[PBEsol on r2SCAN+rVV10 geometries] a shorted capacitor of wurtzite AlN (0001) between Ru(0001) electrodes, 8 cation planes thick, hcp Ru strained to fit the film, abrupt single-domain model, with 2/3 N added for each outermost cation at its top interface (remark: not checked against measurements): difference between the polarities in the two interfaces' mean electron barrier (polarized up minus down) = 0.55 eV, energy difference between the polarities (polarized up minus down) = -1.46 J/m²
[TASK on r2SCAN+rVV10 geometries] a shorted capacitor of polar (Pca21) Hf0.5Zr0.5O2 (001) between Ta-ended TaN(111) electrodes, 8 cation planes thick, ordered alloy, rock-salt TaN strained to fit the film, abrupt single-domain model, polarization counted from cubic fluorite, with 1/2 O removed and 1/2 N added for each outermost cation at its top interface (remark: not checked against measurements; an electrode reconstructed; a band edge is near the Fermi level in r2SCAN+rVV10, so carriers may spill into the film; electrons in the film probably pin an interface's barrier): difference between the polarities in the two interfaces' mean electron barrier (polarized up minus down) = -1.24 eV